Computed values

r2SCAN meta-GGA run on La3SnC (space group Pm-3m) finished: DOS-weighted average of E − EF over occupied Sn 5p states = -1.76 eV, 2p orbital population per C atom (occupied states) = 3.1, DOS-weighted average of E − EF over occupied C 2p states = -1.87 eV
r2SCAN meta-GGA run on sodium gallium arsenide (Na2GaAs2) (space group C2/m, no. 12) finished: DOS-weighted average of E − EF over occupied As 4p states = -2.93 eV
r²SCAN+rVV10 run on barium lanthanum telluride (BaLa5Te6) (space group C2/m, no. 12) finished: DOS-weighted average of E − EF over occupied Te 5s states = -12.13 eV, 5p orbital population per Te atom (occupied states) = 4.5, DOS-weighted average of E − EF over occupied Te 5p states = -3.89 eV
r²SCAN+rVV10 run on Y4PTe3 (space group I4/mmm, no. 139) finished: DOS-weighted average of E − EF over occupied Te 5p states = -4.59 eV
r2SCAN meta-GGA run on Zr2InSb3 (space group P-4m2) finished: DOS-weighted average of E − EF over occupied Sb 5s states = -9.37 eV, 5p orbital population per Sb atom (occupied states) = 3.5, DOS-weighted average of E − EF over occupied Sb 5p states = -2.77 eV
r2SCAN meta-GGA run on TlMo3Se3 (space group P63/m) finished: DOS-weighted average of E − EF over occupied Se 4p states = -3.97 eV
r2SCAN meta-GGA run on ZrSiAs (space group Pnma, no. 62) finished: DOS-weighted average of E − EF over occupied As 4p states = -3.20 eV
r2SCAN meta-GGA run on manganese aluminum chromium sulfide (MnAlCr4S8) (space group F-43m, no. 216) finished: DOS-weighted average of E − EF over occupied S 3p states = -4.64 eV
r2SCAN meta-GGA run on Zr4C2BiAs (space group P-6m2) finished: DOS-weighted average of E − EF over occupied Bi 6p states = -3.49 eV, 4s orbital population per As atom (occupied states) = 1.5, DOS-weighted average of E − EF over occupied As 4s states = -10.84 eV, 4p orbital population per As atom (occupied states) = 3.8, DOS-weighted average of E − EF over occupied As 4p states = -2.81 eV
r²SCAN+rVV10 run on Bi2Y4PSe (space group P2/m, no. 10) finished: DOS-weighted average of E − EF over occupied P 3p states = -3.32 eV, 4p orbital population per Se atom (occupied states) = 4.7, DOS-weighted average of E − EF over occupied Se 4p states = -4.92 eV
r²SCAN+rVV10 run on Tl3Sc2InTe6 (space group C2/m) finished: DOS-weighted average of E − EF over occupied In 5s states = -6.23 eV, 5p orbital population per In atom (occupied states) = 1.7, 5s orbital population per Te atom (occupied states) = 1.7, DOS-weighted average of E − EF over occupied Te 5s states = -11.18 eV, 5p orbital population per Te atom (occupied states) = 4.5, DOS-weighted average of E − EF over occupied Te 5p states = -2.58 eV
r²SCAN+rVV10 run on Ag3TeS4 (space group Pmn2_1, no. 31) finished: DOS-weighted average of E − EF over occupied S 3p states = -3.14 eV
r²SCAN+rVV10 run on barium europium copper antimonide (BaEuCu2Sb2) (space group P-3m1, no. 164) finished: DOS-weighted average of E − EF over occupied Cu 3d states = -3.29 eV, 5s orbital population per Sb atom (occupied states) = 1.6, DOS-weighted average of E − EF over occupied Sb 5s states = -9.85 eV, 5p orbital population per Sb atom (occupied states) = 4.3, DOS-weighted average of E − EF over occupied Sb 5p states = -2.92 eV
r²SCAN+rVV10 run on AuGe3Te4 (space group Amm2, no. 38) finished: DOS-weighted average of E − EF over occupied Te 5s states = -11.60 eV, 5p orbital population per Te atom (occupied states) = 4.1, DOS-weighted average of E − EF over occupied Te 5p states = -3.34 eV
r2SCAN meta-GGA run on lanthanum vanadium nickel phosphide (LaVNiP2) (space group I-4m2, no. 119) finished: DOS-weighted average of E − EF over occupied Ni 3d states = -2.27 eV, 3p orbital population per P atom (occupied states) = 3.8, DOS-weighted average of E − EF over occupied P 3p states = -4.01 eV
r²SCAN+rVV10 run on Bi3Y8SbTe4 (space group R-3m, no. 166) finished: DOS-weighted average of E − EF over occupied Sb 5s states = -10.05 eV, 5p orbital population per Sb atom (occupied states) = 3.9, DOS-weighted average of E − EF over occupied Sb 5p states = -3.13 eV, 5s orbital population per Te atom (occupied states) = 1.6, DOS-weighted average of E − EF over occupied Te 5s states = -12.83 eV, 5p orbital population per Te atom (occupied states) = 4.6
r²SCAN+rVV10 run on Pu3BrCl7 (space group P3m1, no. 156) finished: DOS-weighted average of E − EF over occupied Cl 3p states = -4.80 eV
r²SCAN+rVV10 run on Y6Sb2AsTe3 (space group C2/m, no. 12) finished: DOS-weighted average of E − EF over occupied As 4s states = -11.50 eV, 4p orbital population per As atom (occupied states) = 3.9, DOS-weighted average of E − EF over occupied As 4p states = -3.43 eV, 5s orbital population per Te atom (occupied states) = 1.6, DOS-weighted average of E − EF over occupied Te 5s states = -12.59 eV, 5p orbital population per Te atom (occupied states) = 4.6
r²SCAN+rVV10 run on NbTa2Se2S4 (space group P3m1, no. 156) finished: DOS-weighted average of E − EF over occupied S 3p states = -3.39 eV
r2SCAN meta-GGA run on Y4GeAs2Se (space group P2/m) finished: DOS-weighted average of E − EF over occupied As 4s states = -10.65 eV, 4p orbital population per As atom (occupied states) = 4.0, DOS-weighted average of E − EF over occupied As 4p states = -2.54 eV, 4p orbital population per Se atom (occupied states) = 4.7, DOS-weighted average of E − EF over occupied Se 4p states = -4.19 eV
r²SCAN+rVV10 run on thallium bismuth tin telluride (Tl3BiSn2Te6) (space group C2/m, no. 12) finished: DOS-weighted average of E − EF over occupied Te 5p states = -2.43 eV
r2SCAN meta-GGA run on GdCo2SiC (space group Cmcm) finished: DOS-weighted average of E − EF over occupied Si 3p states = -3.69 eV, 2p orbital population per C atom (occupied states) = 3.1, DOS-weighted average of E − EF over occupied C 2p states = -4.17 eV
r2SCAN meta-GGA run on copper chromium hafnium sulfide (Cu2Cr3HfS8) (space group Pmna, no. 53) finished: DOS-weighted average of E − EF over occupied S 3p states = -3.39 eV
r²SCAN+rVV10 run on platinum gallium selenide (Pt2GaSe3) (space group P-3m1, no. 164) finished: DOS-weighted average of E − EF over occupied Se 4p states = -4.49 eV
r2SCAN meta-GGA run on Hf4C2AsP (space group P-6m2, no. 187) finished: DOS-weighted average of E − EF over occupied As 4p states = -3.24 eV, 3p orbital population per P atom (occupied states) = 3.8, DOS-weighted average of E − EF over occupied P 3p states = -3.36 eV
r2SCAN meta-GGA run on Y8AsP4S3 (space group R-3m, no. 166) finished: DOS-weighted average of E − EF over occupied P 3p states = -3.28 eV, 3p orbital population per S atom (occupied states) = 4.7, DOS-weighted average of E − EF over occupied S 3p states = -5.04 eV
r²SCAN+rVV10 run on Sr2In3Bi2 (space group C2/m) finished: DOS-weighted average of E − EF over occupied Bi 6p states = -2.57 eV
r²SCAN+rVV10 run on AgAu2SiTe4 (space group I-42m) finished: DOS-weighted average of E − EF over occupied Te 5s states = -11.66 eV, 5p orbital population per Te atom (occupied states) = 4.4, DOS-weighted average of E − EF over occupied Te 5p states = -3.20 eV
r²SCAN+rVV10 run on barium lanthanum selenide (BaLaSe2) (space group R-3m, no. 166) finished: DOS-weighted average of E − EF over occupied Se 4p states = -4.06 eV
r²SCAN+rVV10 run on LaBi3 intermetallic (space group Pm-3m, no. 221) finished: DOS-weighted average of E − EF over occupied Bi 6p states = -2.73 eV
r²SCAN+rVV10 run on rubidium manganese uranium selenide (Rb2Mn2USe6) (space group C2/m, no. 12) finished: DOS-weighted average of E − EF over occupied U 5f states = -1.17 eV, 4p orbital population per Se atom (occupied states) = 4.7, DOS-weighted average of E − EF over occupied Se 4p states = -2.60 eV
r²SCAN+rVV10 run on La6As3P2Te (space group C2/m, no. 12) finished: DOS-weighted average of E − EF over occupied As 4p states = -2.19 eV, 3p orbital population per P atom (occupied states) = 3.9, DOS-weighted average of E − EF over occupied P 3p states = -2.23 eV, 5s orbital population per Te atom (occupied states) = 1.5, DOS-weighted average of E − EF over occupied Te 5s states = -11.82 eV, 5p orbital population per Te atom (occupied states) = 4.4